Computed values

Task: estimate the DFT (PBE) result for Pd₂GeSi (P2₁/m, #11).
Answer: V/N 16.0 Å³/atom

Q: What does PET-OMat-S (machine-learned potential) give for a 2D slab of copper dibromide (CuBr₂) (remark: without LO-TO splitting)?
A: The highest optical phonon frequency at Γ is 234 1/cm.

Task: estimate the HSE06@PBE result for Zn₂MgSe₃ (Imm2, #44) (+3% axial strain in the [001] direction).
Answer: calculated band gap E_g 2.59 eV

Task: estimate the DFT (r2SCAN) result for anti-NiAs-type niobium(III) nitride.
Answer: density of states N(E) averaged over approximately E_F ± 0.2 eV 0.175 states/eV per atom

Task: estimate the DFT (PBEsol) result for zirconium orthogermanate (ZrGeO₄) (P4/nbm, #125).
Answer: density 6.148 g cm⁻³, nearest-neighbor distance averaged over all atoms 1.861 Å, lattice parameter a 5.117 Å, c lattice constant 4.700 Å and average Ge-site bond length (4 nearest neighbors) 1.793 Å

Q: What does SevenNet-0 (machine-learned potential) give for In₂Al₂As₃Bi (R3m, #160) (remark: without LO-TO splitting)?
A: The highest optical phonon frequency at Γ is 288 1/cm.

In the lab, MgF2 (P42/mnm) at ambient pressure shows a melting point of 1535 K.
Q: What does DFT (r2SCAN) give for rutile MgF2 (P42/mnm) (at 5 GPa)?
A: The m.p. is 1821 K.

Q: What does DFT (LDA) give for KAlRu2O6 (Imm2) (-0.5% biaxial strain in the (001) plane)?
A: The energy difference ΔE with respect to the unstrained lattice is 0.469 meV/atom and the average in-plane stress (tensile positive) is -1.532 GPa.